{"compound": "O interstitial in a stack of monoclinic HfO2(001) between two TiN(111) electrodes", "system": "3.5 Å inside the electrode from interface 1, 6.3×10¹³ per cm²", "method": "HSE06", "remark": "one site in one model; the defect moves or rebonds away from this site; only metastable here; only its sign was checked against measurements", "ΔΦe, positive for increasing effective work function [eV]": 0.01}
{"compound": "C_O in an amorphous-Al2O3 stack between TiN(001) electrodes carrying 5.2×10¹⁴ additional O per cm²", "system": "2.0 Å from the electrode's outer plane at interface 1, at a site bonded to 2 Al + 1 Ti, 8.6×10¹³ per cm²", "method": "HSE06", "remark": "one site in one model; another form of the defect shifts it differently; only its sign was checked against measurements", "ΔΦe, positive for increasing effective work function [eV]": -0.01}